Calculated properties

At the r2SCAN level, orthorhombic CdNaSb in Pnma (-2.4% biaxial strain in the (100) plane) shows a lattice constant a of 8.122 angstrom, a lattice constant b of 4.630 angstrom, a c lattice constant of 8.319 angstrom, a volumetric mass density of 5.460 g/cm³, an average nearest-neighbor distance of 2.954 angstrom and a shortest center-to-vertex distance in the Cd coordination polyhedron of 2.841 angstrom.
At the LDA level, trigonal Cd2SeTe in P3m1 shows a V/N of 30 A^3/atom.
According to SCAN, hexagonal WSTe in P-6m2 (+1.2% uniaxial strain along [11-20]) (remark: doubtful: it includes the strain energy of another functional's geometry) has a ΔE vs. the undeformed cell of -0.313 meV atom⁻¹.
In the lab, SiC (P63mc) shows a = 3.078, c = 20.108 Å (8H). In the lab, SiC (4-layer polytype, P63mc) shows a density of 3.21 g/cm³ (ceramic, sintered, mixed 4H/6H, powder with 0.6 wt% O). At the PBE level, 8H-SiC shows a lattice constant a of 3.100 angstrom, a c lattice constant of 20.27 angstrom, a volumetric mass density of 3.156 g/cm³, an average nearest-neighbor distance of 1.898 angstrom, a shortest center-to-vertex distance in the Si coordination polyhedron of 1.898 angstrom and a largest Si–ligand distance in the first coordination shell of 1.906 angstrom.
According to PBE, NaLiTaNbO6 in R3 (+1.5% biaxial strain in the (0001) plane) has a V/N of 12 A^3/atom.
At the PBEsol level, cubic BaSe in Fm-3m (on the lattice of BaTe) shows an isotropic Poisson ratio (VRH) of 0.153, a polycrystalline P-wave velocity of 2.915 km/s, an isotropic aggregate VS of 1.867 km/s and a Debye characteristic temperature from elastic data of 175.9 K.
According to PBEsol, HgZn3S4 in Pm has a calculated band gap of 1.1 eV.
According to PBEsol, InGa3B4O12 in R32 (remark: doubtful) has a harmonic average of the effective mass of holes over crystal directions of 3.323 m0.
According to PW91, tetragonal Bi2LaLiO7 in I-4m2 (remark: doubtful) has a near-Fermi-level density of states (DOS, window half-width ≈ 0.4 eV) of 0.163 states/eV per atom.
According to PBE, rhombohedral K2Sn2O3 in R-3m (remark: without LO-TO splitting) has a highest-frequency Γ mode without LO–TO splitting of 661 cm-1.
At the PBE level, HoOs2Pb2 in I4/mmm shows a near-Fermi-level density of states (DOS, window half-width ≈ 0.2 eV) of 4.363 states/eV per atom, a spin polarization ratio near the Fermi energy of -80.49 % and a largest local magnetic moment (spin contribution) of 3.462 μ_B.
According to LDA, trigonal VZrS4 in P-3m1 (remark: doubtful: it includes the strain energy of another functional's geometry) has an E_form of -1.3 eV/atom.